Computed values

compound & space group & method & result \\
\hline
CrRhAs & P$\bar{6}$2m & DFT-r2SCAN & percentage lattice strain Δa/a at 1% volume dilatation 0.29; axial strain ε$_c$ (%) at a volume strain of 1% 0.43 \\
ZnV$_3$O$_7$ & P$\bar{1}$ & r2SCAN+U & rms displacement u$_{rms}$ of Zn along [100] at T = 298 K 0.100 Å; root-mean-square displacement of zinc atoms along b at 298 K 0.093 Å; rms displacement of Zn along c at 298 K 0.092 Å; rms displacement u$_{rms}$ of V along [100] at T = 298 K 0.105 Å; root-mean-square displacement of vanadium atoms along b at 298 K 0.102 Å; rms displacement of V along c at 298 K 0.101 Å \\